DFT results

crystal & space group & system & method & remark & result \\
\hline
gas-phase dissociative ionization e⁻ + SiMe2(OSiH3) → SiMe(OSiH3)⁺ + CH3 + 2 e⁻ & - & - & PBE0-D3(BJ)//ωB97X-D3(BJ) & not checked against measurements & thermochemical threshold energy at 0 K 10.20 eV \\
monoclinic HfO2(-111) hydroxylated to 2.3 bridged and 2.3 terminal OH groups/nm² & - & C atom (in C9H21O3Ti; bonded to 3 H and C; one of 6 alike) of the adsorbed product of the step O-H* + Ti(OiPr)4 → O-Ti(OiPr)3* + iPrOH, adsorbed at a surface density of 0.76 × 10¹⁴ per cm² & PBEsol ΔSCF on r2SCAN+rVV10 geometries & not checked against measurements; the product may have lower forms & core-level C 1s binding-energy shift (relative to C bonded to 3 H and C in gaseous Ti(OiPr)4) -0.46 eV \\
freestanding Hf0.5Zr0.5O2 membrane with (011) faces and 4 cation layers, derived from the polar oIII polymorph (Pca2_1) & - & polarization along c, alternating Hf and Zr planes, 1 F⁻ adsorbed on the positive surface and as many O replaced by F on the negative surface per 37 Å² cell & HSE06 on r2SCAN+rVV10 geometries & not checked against measurements; the k-mesh can miss a band edge & electron affinity (from the bulk band edge, polarization's positive face) 3.66 eV; electron affinity (from the bulk band edge, polarization's negative face) 1.67 eV \\
a-InGaZnO4 at a low density of 5.53 g/cm³ & - & O atom (bonded to 3 In at 2.06 to 2.20 Å), undefected host, quenched structure no. 1 & LAK on r2SCAN geometries & such values missed their lab check; a learned potential made the glass & quadrupole coupling C_Q of ¹⁷O -3.00 MHz \\
near-interface oxygen vacancy in a-HfO2/a-InGaZn4O7 & - & z = 4.0 Å into a-InGaZn4O7 (z = 0 at interface 2), bonding neighbors: 1 Ga, 2 Zn & DFT-HSE06 & one site in one model & net spin moment (charge state +2) 0.00 μB; shortest distance across the vacancy, Zn-Zn (charge state +2) 3.73 Å \\
O_i defect in amorphous Ga-Zn oxide, cation ratio Ga:Zn = 1:1 & - & charge -1, with O bonded to Zn at 1.89 Å, Ga at 1.91 Å, Zn at 2.25 Å & DFT-r2SCAN & a learned potential made the glass & Bader charge of that O -0.93 e \\
one Si atom filling a single Ti vacancy 1.3 Å beneath the Al-terminated (110) facet of Al3Ti & - & Si shifts off the site during geometry optimization & rev-vdW-DF2 & - & height of Si above the clean surface's top atoms -0.19 Å; displacement of Si from the lattice site 1.06 Å; distance from Si to the nearest Al 2.67 Å; Bader charge of Si -1.38 e; largest displacement of a host atom 0.18 Å \\
Rh bulk self-diffusion & - & - & RPBE & the same calculation in r2SCAN missed its lab check & migration barrier of the Rh vacancy 1.74 eV; migration barrier of the Rh self-interstitial 0.19 eV \\
amorphous In-Ga-Zn oxide (In:Ga:Zn = 4:1:1) & - & In atom (bonded to 5 O; 3.99 Å from the defect) at an O vacancy holding one H (charge -1; as H on metal; the missing O was bonded to 2 In, 1 Ga and 1 Zn; nearest metals Zn at 1.8 Å, In at 1.8 Å, Zn at 2.5 Å, In at 2.7 Å and In at 3.5 Å) & LAK on r2SCAN geometries & such values missed their lab check, which had only other elements; a learned potential made the glass; it may ionize in a larger cell; metals trap two of the electrons, and in HSE06 such forms are almost never as stable as charge +1 & quadrupole coupling C_Q of ¹¹⁵In -255 MHz \\
wurtzite AlN with Mg on 16.7% of the cation sites and Ta on 8.33% of the cation sites & - & (0001) film at +2% biaxial strain, one quasi-random Al36Mg8Ta4N48 cell, uniform polarization reversal through the layered hexagonal structure & r2SCAN+rVV10 & - & volume per cation site (at the transition state) 19.75 Å³; c/a ratio (at the transition state) 1.337; calculated band gap (at the transition state) 0.86 eV \\
CH4 on the fully Si–H terminated Si(110) surface & - & associative (non-dissociative) adsorption at 0.80 nm⁻² & HSE06-D3//r2SCAN+rVV10 & not checked against measurements & adsorption energy (negative if bound) -0.12 eV \\
O vacancy with added 2 F near the interface of SiO2 on the polar faces of 4H-SiC & - & d = 0.9 Å into a-SiO2 from interface 1, 4H-SiC(0001) Si face / a-SiO2 & DFT-r2SCAN & one site in one model; shallow levels aren't counted & stable charge across the gap of 4H-SiC 0.00 e \\
HfS2(1L)/Ga2S3(1L) stack (polar Ga2S3, α-In2Se3 prototype) & - & 1×1 on 1×1 unit cells, polar layer strained to match, value with its dipole toward HfS2 minus value with it pointing away & optB86b-vdW & not checked against measurements & change in energy 0.57 meV/Å²; change in the electrostatic potential step (vacuum above minus below) 2.779 V; change in the conduction band offset (HfS2's edge minus the polar layer's) -1.380 eV; change in the mean electrostatic potential at HfS2's atoms relative to the polar layer's 1.357 V \\
C54 TiSi2 & Fddd, no. 70 & Mn–vacancy pair moving on the Ti sublattice, path: the lowest for long-range travel along one line & DFT-PBEsol & not checked against measurements & migration barrier 4.11 eV \\
reaction Cu(P(CH3)3)(acac)(g) + 9/2 [AlH(CH3)2]2(g) → CuAl2(s) + AlH2(acac)(g) + 6 Al(CH3)3(g) + P(CH3)3(g) + 7/2 H2(g) & - & acac: acetylacetonate & optB88-vdW//rev-vdW-DF2 & this method missed its lab check, putting depositions too far uphill & electronic reaction energy 1.40 eV; reaction free energy with each gas at 1 bar (200 °C) -3.08 eV; reaction free energy with each gas at 1 bar (300 °C) -3.92 eV; reaction free energy with each gas at 1 bar (400 °C) -4.76 eV \\
amorphous 5:1:6 indium-gallium-zinc oxide & - & O atom (bonded to 1 In, 1 Ga and 1 Zn; 3.81 Å from the defect) at interstitial H (charge -1; as a hydroxyl; nearest metals Zn at 2.4 Å, Zn at 2.5 Å, In at 2.7 Å, Zn at 2.9 Å and Zn at 3.3 Å) & HSE06 on r2SCAN geometries & such values missed their lab check; a learned potential made the glass; it may ionize in a larger cell; metals trap two of the electrons, and in HSE06 such forms are almost never as stable as charge +1; the sign means little, as η is near 1 & quadrupole coupling C_Q of ¹⁷O 3.51 MHz \\
TiF4 adsorbed on hydroxylated α-Al2O3(0001) with 15.3 × 10¹⁴ bridging OH per cm² & - & associative (non-dissociative) adsorption at 0.73 nm⁻² & RPBE-D3//r2SCAN+rVV10 & not checked against measurements & adsorption energy (negative if bound) -1.01 eV \\
the gas-phase ion-pair formation e⁻ + GaMe2F → GaMe2⁺ + F⁻ + e⁻ & - & - & r2SCAN-D4//ωB97X-D3(BJ) & not checked against measurements & thermochemical threshold energy at 0 K 8.49 eV \\
a-InGaO (In:Ga = 1:5) & - & Ga atom (bonded to 4 O at 1.80 to 1.89 Å), undefected host, quenched structure no. 2 & r2SCAN with semicore states & such values missed their lab check; a learned potential made the glass & quadrupole coupling C_Q of ⁷¹Ga -19.5 MHz \\
*CH3I → *CH3 + *I on t-MoSi2(112) (tetragonal phase, Si-terminated) & - & - & harmonic transition-state theory on rev-vdW-DF2 & this method missed its lab check on barriers & log10 of the forward rate constant in s⁻¹ (200 °C) 7.3; log10 of the forward rate constant in s⁻¹ (300 °C) 8.2; log10 of the forward rate constant in s⁻¹ (400 °C) 8.7; log10 of the backward rate constant in s⁻¹ (300 °C, per site at unit coverages) -9.4; log10 of the reaction probability per collision from the gas (300 °C) -2.4 \\
amorphous In-Ga-Zn oxide (In:Ga:Zn = 1:3:2) & - & O atom (bonded to 1 In, 1 Ga and 1 Zn; 3.50 Å from the defect) at interstitial H (charge -1; as a hydroxyl; nearest metals Zn at 2.5 Å, In at 2.7 Å, Ga at 2.8 Å, In at 2.8 Å and In at 3.0 Å) & DFT-r2SCAN & not checked against measurements; a learned potential made the glass; metals trap two of the electrons, and in HSE06 such forms are almost never as stable as charge +1; includes a lasting rearrangement of the glass; without the cell's charged background, about 0.2 eV higher per unit of positive charge; with the core hole its sign may differ & initial-state O 1s binding-energy shift (relative to its element's mean in the defect-free film) 0.26 eV; initial-state O 1s binding-energy shift (relative to the same atom without the defect) 0.13 eV \\
rutile-phase TiO2 doped substitutionally with 1 Sr in place of Ti and interstitially with 2 H per 8 formula units & - & T = 0 K, single domain, strain fixed at the zero-stress geometry, most favorable configuration found, SG Cm, ideal rutile cell axes, a ≤ b & DFT-PBEsol & the same calculation in r2SCAN+rVV10 missed its lab check; the rutile cell is partly reconstructed; functionals disagree on how polar it is; undoped rutile TiO2 comes out much too soft & mean static permittivity 39.5; static permittivity along a 39.5; static permittivity along b 42.7; static permittivity along c 36.3 \\
ionizing electron–CrO2(NH2)2 collision in the gas phase that yields the CrO2(NH2) cation, a neutral NH2 fragment and 2 free electrons & - & - & PBE0-D3(BJ)//ωB97X-D3(BJ) & not checked against measurements; a structure keeps a stray imaginary mode & thermochemical threshold energy at 0 K 12.27 eV \\
bare W(110) surface & - & reaction thiophene → C4H3S* + H* (by C-H scission), A = 1.13 nm² per cell & RPBE//r2SCAN+rVV10 & not checked against measurements & reaction energy (from the separated reactants to the adsorbed products) -1.40 eV \\
Y,Ti-codoped m-ZrO2 (P21/c), 6.25% Y and 3.12% Ti per cation site, compensating V_O on 1.56% of O sites & - & fully relaxed Zr29Y2TiO63 supercell, one special quasi-random structure & r2SCAN+rVV10 & - & mean Born effective charge of Y 3.99 e; mean Born effective charge of Zr 5.28 e; mean Born effective charge of Ti 4.68 e; mean Born effective charge of O -2.63 e \\
amorphous TiO2 surface with an OH density of 4.1 nm⁻² & - & tricarbonyl(trimethylenemethane)ruthenium adsorbed, A = 1.46 nm² per cell & HSE06-D3(BJ)//r2SCAN+rVV10 & not checked against measurements; one patch of a glass that a learned potential made & molecular adsorption energy (negative if bound) -1.03 eV \\
H2F3⁻ attack on a Si(OSiH3)2(OH)-OSiH3 cluster representing SiO2 with Si–O bond rupture in aqueous medium & - & 3 extra explicit H2O, [etchant] = 1 M, associative pathway & LC-ωPBE-D3(BJ)/SMD//B3LYP-D4 & this method missed its lab check & Gibbs energy barrier at 25 °C (largest rise from the reactants or any minimum reached first) 55.6 kJ/mol; log10 of the Eyring rate per bond in s⁻¹ (25 °C, 1 mol/L of etchant) 3.1 \\
gaseous RuF2Cl2 & - & name: dichlorodifluororuthenium & ωB97X-D3(BJ) & a ground state's spin is unsure & zero-point energy 0.190 eV; lowest harmonic wavenumber 107 cm-1; highest harmonic wavenumber 698 cm-1 \\
one added water molecule (whole or as two hydroxyls) in amorphous Ga-Zn oxide (Ga:Zn = 1:2) & - & at a site beside a void where it rests at charge 0 as two hydroxyls, with O bonded to Ga at 1.92 Å, Zn at 2.13 Å, Zn at 2.16 Å, and O bonded to Ga at 1.86 Å, Zn at 2.16 Å, Fermi level at the conduction band minimum, against water vapour & HSE06 (relaxed in HSE06) & a learned potential made the glass; not checked against measurements, and a related check on crystals missed; without dispersion; one site in one model & formation energy (charge 0) -0.80 eV \\
host Zn-O bond close to the interface of an amorphous SiO2 film on amorphous InGaZnO4 & - & 0.6 Å into the amorphous SiO2 from interface 1, total charge 0, reaction: Zn-O + HF → Zn-F + H-O & DFT-r2SCAN & one path at one site in one model; only H's modes are counted, with one too many at the saddle; not checked against measurements & zero-point correction to the forward barrier (with hydrogen) -0.016 eV; zero-point correction to the forward barrier (with deuterium) -0.011 eV; zero-point correction to the reverse barrier (with hydrogen) -0.032 eV; zero-point correction to the reverse barrier (with deuterium) -0.023 eV; zero-point correction to the reaction energy (with hydrogen) 0.017 eV; zero-point correction to the reaction energy (with deuterium) 0.012 eV \\
a-InGaO (In:Ga = 3:1) & - & 18 Ga atoms, undefected host, quenched structure no. 3 & HSE06 on r2SCAN geometries & such values missed their lab check; a learned potential made the glass & mean size of the quadrupole coupling C_Q of ⁷¹Ga (over all) 17.7 MHz; mean size of the quadrupole coupling C_Q of ⁷¹Ga (over the 15 bonded to 4 O) 18.4 MHz; mean size of the quadrupole coupling C_Q of ⁷¹Ga (over the 3 bonded to 5 O) 14.5 MHz \\
V_S+V_S pair on neighbouring sites spanning the layer of free-standing 1T-HfS2 monolayer & - & - & rev-vdW-DF2 & depends on the cell's size; not checked against measurements & binding energy (positive if they attract) (between neutral defects) -0.56 eV \\